Calculations on ScPt₂Cu (I4/mmm) with SevenNet-0 (machine-learned potential) yield a stiffness matrix element C44 of 37.62 GPa, a ν_VRH of 0.390, a longitudinal wave speed c_L in a polycrystal of 4.100 km s⁻¹, a polycrystalline transverse sound velocity of 1.740 km s⁻¹ and a Debye temperature from elastic constants of 234.9 K.
Calculations on Sr₂AuP (Fm3̄m) with r²SCAN yield a stiffness matrix element C44 of 20.81 GPa, a ν_VRH of 0.254, a longitudinal wave speed c_L in a polycrystal of 3.735 km s⁻¹, a polycrystalline transverse sound velocity of 2.145 km s⁻¹ and a Debye temperature from elastic constants of 237.7 K.
Calculations on Rb₂Na₂SeTe (P4mm) with PET-OMat-S (machine-learned potential) yield a stiffness matrix element C44 of 8.92 GPa, a ν_VRH of 0.265, a longitudinal wave speed c_L in a polycrystal of 2.964 km s⁻¹, a polycrystalline transverse sound velocity of 1.677 km s⁻¹ and a Debye temperature from elastic constants of 169.3 K.
Calculations on Ti₂FeZn₃ (R3̄m) with MACE-MPA-0 (machine-learned potential) yield a stiffness matrix element C44 of 68.61 GPa, a highest Gamma-point phonon wavenumber of the calculated cell of 315.6 cm-1, a ν_VRH of 0.297, a longitudinal wave speed c_L in a polycrystal of 5.513 km s⁻¹, a polycrystalline transverse sound velocity of 2.963 km s⁻¹ and a Debye temperature from elastic constants of 403.3 K.
With LDA, we obtain for TiN a stiffness matrix element C44 of 175.4 GPa, a ν_VRH of 0.231, a longitudinal wave speed c_L in a polycrystal of 10.32 km s⁻¹, a polycrystalline transverse sound velocity of 6.102 km s⁻¹ and a Debye temperature from elastic constants of 964.2 K. When it is measured, the C44 is 170 GPa (cubic), the Poisson's ratio is 0.25, the longitudinal speed of sound is 9.4 km/s (Brillouin scattering), the transverse speed of sound is 5.72 km/s (Brillouin scattering) and the Debye temperature is 636 K (rock-salt (B1)).
With PET-OMat-S (machine-learned potential), we obtain for AgCuZnGeSe₄ (I4̄) a stiffness matrix element C44 of 30.05 GPa, a ν_VRH of 0.322, a longitudinal wave speed c_L in a polycrystal of 3.951 km s⁻¹, a polycrystalline transverse sound velocity of 2.025 km s⁻¹ and a Debye temperature from elastic constants of 233.7 K.
Calculations on MgCu₂GeTe₄ (I4̄2m) with PBEsol yield a stiffness matrix element C44 of 25.96 GPa, a ν_VRH of 0.332, a longitudinal wave speed c_L in a polycrystal of 3.764 km s⁻¹, a polycrystalline transverse sound velocity of 1.888 km s⁻¹ and a Debye temperature from elastic constants of 208.0 K.
Calculations on TeAsCl (P3m1) with PET-MAD-S 1.6+D3(BJ) (machine-learned potential) yield a stiffness matrix element C44 of 15.88 GPa and a ν_VRH of 0.237.
Calculations on ZnLaNi₂As₂ (P3̄m1) with SevenNet-0 (machine-learned potential) yield a stiffness matrix element C44 of 31.10 GPa, a ν_VRH of 0.413, a longitudinal wave speed c_L in a polycrystal of 4.170 km s⁻¹, a polycrystalline transverse sound velocity of 1.609 km s⁻¹ and a Debye temperature from elastic constants of 210.9 K.
With HSE06, we obtain for TiAuZn₂ (Fm3̄m) a stiffness matrix element C44 of 61.89 GPa, a ν_VRH of 0.381, a longitudinal wave speed c_L in a polycrystal of 4.125 km s⁻¹, a polycrystalline transverse sound velocity of 1.808 km s⁻¹ and a Debye temperature from elastic constants of 244.8 K.
With PET-OMAD-S (machine-learned potential), we obtain for ordered In₀.₂Al₀.₈Sb (I4̄) a stiffness matrix element C44 of 35.05 GPa, a ν_VRH of 0.268, a H_V (empirical estimate) of 4.074 GPa, a longitudinal wave speed c_L in a polycrystal of 4.303 km s⁻¹, a polycrystalline transverse sound velocity of 2.424 km s⁻¹ and a Debye temperature from elastic constants of 258.2 K.
With MACE-MPA-0 (machine-learned potential), we obtain for La2ScInO (P4/mmm) a stiffness matrix element C44 of 49.44 GPa, a ν_VRH of 0.308, a longitudinal wave speed c_L in a polycrystal of 4.231 km s⁻¹, a polycrystalline transverse sound velocity of 2.230 km s⁻¹ and a Debye temperature from elastic constants of 258.3 K.